Simulation summary

AgCu₂Cl₄ (No. 111), Zn_Cu defect, 1 of 8 replaced | r2SCAN | N(E) within ~0.4 eV of EF 0.546 states/eV per atom | spin polarisation in the vicinity of the Fermi level -61.09 % | total spin magnetic moment of the cell 3 μB | maximum atom-resolved spin moment 0.330 μB
L10 VRh | r2SCAN | N(E) within ~0.4 eV of EF 1.019 states/eV per atom
CaPdNi2 (R-3m), neutral Pd vacancy (6-fold site), 36-atom cell | vdW-DF | N(E) within ~0.4 eV of EF 0.983 states/eV per atom | spin polarisation in the vicinity of the Fermi level -31.65 % | total spin magnetic moment of the cell 6.54 μB | maximum atom-resolved spin moment 0.374 μB
Ti₄Ta₃MoC₆ (No. 1) | PBEsol | N(E) within ~0.4 eV of EF 0.382 states/eV per atom | energy relative to the composition-weighted average of Ti₂Ta₂C₃ and Ti₂Mo₂C₃ in their C2/m forms 1.520 meV per atom
Pt4GeSi (P4/mmm), neutral Si vacancy, 24-atom cell | r2SCAN+SOC | N(E) within ~0.4 eV of EF 0.327 states/eV per atom
NbMo₃S₄Se₄ (No. 187), Cl_Se defect (next to 3 Nb), 1 of 16 replaced | HSEsol | N(E) within ~0.4 eV of EF 0.123 states/eV per atom
CoPtNi₂Al₄ (No. 139), Sn_Al defect, 1 of 16 replaced | HISS | N(E) within ~0.4 eV of EF 0.152 states/eV per atom | spin polarisation in the vicinity of the Fermi level 20.89 % | total spin magnetic moment of the cell 8.628 μB | maximum atom-resolved spin moment 1.692 μB
Nb₂In (No. 11) | HSEsol (remark: doubtful: the average over energy may be far from the value at the Fermi level itself, and can even change the other way) | N(E) within ~0.4 eV of EF 0.482 states/eV per atom
Sb₃Se₄, V_Se× defect (6-fold site) in a sheet, 28 atoms per supercell | PBEsol (remark: doubtful: the average over energy may be far from the value at the Fermi level itself, and can even change the other way) | N(E) within ~0.4 eV of EF 0.262 states/eV per atom
TiMo₃Se₃Te₅ (No. 1), V_Te× defect (site 1 of 5), 24 atoms per supercell | r2SCAN+rVV10 | N(E) within ~0.4 eV of EF 0.478 states/eV per atom
ZrAg5 (P4/mmm), Mg substituting for Ag (site 3 of 3), 1 in 20 | PBEsol | N(E) within ~0.4 eV of EF 0.490 states/eV per atom
Pt₄Pd₅In₄ (No. 2) | rMS-RPBEl | N(E) within ~0.4 eV of EF 0.444 states/eV per atom
AuNi₅Te₈ (No. 119), Zn_Ni defect (4-fold site), 1 of 10 replaced | r2SCAN | N(E) within ~0.4 eV of EF 0.599 states/eV per atom
La₆NbO₁₂ (No. 148) | PBEsol | N(E) within ~0.4 eV of EF 0.839 states/eV per atom
Y₅Si₃ (No. 193) | PBEsol | N(E) within ~0.4 eV of EF 0.684 states/eV per atom
ZrTi₂AgN (No. 123), V_Ti× defect, 30 atoms per supercell | PBEsol | N(E) within ~0.4 eV of EF 0.866 states/eV per atom
6R-TaSe₂ (No. 160), I_Se defect (site 3 of 4), 1 of 16 replaced | rev-vdW-DF2 | N(E) within ~0.4 eV of EF 0.463 states/eV per atom
MgPt5P (P4/mmm) | OFR2 | N(E) within ~0.4 eV of EF 0.413 states/eV per atom
Ge₅Te₆ (No. 12) | LDA | N(E) within ~0.4 eV of EF 0.486 states/eV per atom
Ti₄ZnInN₂ (No. 187), Tiᵢ× defect, 32 atoms per supercell | PBEsol | N(E) within ~0.4 eV of EF 0.534 states/eV per atom
In₃O₄ (No. 141), Sn_In defect (4-fold site), 1 of 12 replaced | r2SCAN | N(E) within ~0.4 eV of EF 0.121 states/eV per atom
Y₄Ru₃Rh (No. 123), V_Rh× defect, 32 atoms per supercell | rev-vdW-DF2 | N(E) within ~0.4 eV of EF 0.743 states/eV per atom
Mg3ScPt12 (P4/mmm), neutral Mg-on-Pt antisite (site 5 of 5), 32-atom cell | r2SCAN | N(E) within ~0.4 eV of EF 0.649 states/eV per atom
MnIr2Co (P4/mmm), Fe substituting for Mn, 1 in 8 | r2SCAN (remark: doubtful: the cells may be in different spin or electronic states, so their differences needn't come from the stated change) | N(E) within ~0.4 eV of EF 0.901 states/eV per atom | spin polarisation in the vicinity of the Fermi level 22.23 % | total spin magnetic moment of the cell 26.38 μB
Pt7Cu (Fm-3m) | LDA+SOC | N(E) within ~0.4 eV of EF 1.067 states/eV per atom
NbAu₂ (No. 191), Mn_Nb defect, 1 of 9 replaced | r2SCAN | N(E) within ~0.4 eV of EF 0.363 states/eV per atom | spin polarisation in the vicinity of the Fermi level 7.96 % | maximum atom-resolved spin moment 4.336 μB
PtGe2 (Pnnm), (110) surface, 12.7 Å film | PBEsol | N(E) within ~0.4 eV of EF 0.346 states/eV per atom
AgCu₅ (No. 65), Pd_Cu defect (site 2 of 3), 1 of 30 replaced | PBEsol | N(E) within ~0.4 eV of EF 0.294 states/eV per atom
Nb₃Mo₅CN₇ (No. 6) | optB88-vdW | N(E) within ~0.4 eV of EF 0.309 states/eV per atom
TaRuPtPd (Pmmm), neutral O interstitial, 32-atom cell | r2SCAN+D3(BJ)-ATM | N(E) within ~0.4 eV of EF 0.570 states/eV per atom
AgIn₆Au₅Sn₃ (No. 1), Bi_In defect (site 1 of 6), 1 of 12 replaced | HSEsol | N(E) within ~0.4 eV of EF 0.300 states/eV per atom
WMo₄N₅ (No. 187), V_N× defect (site 2 of 3), 40 atoms per supercell | PBEsol | N(E) within ~0.4 eV of EF 0.505 states/eV per atom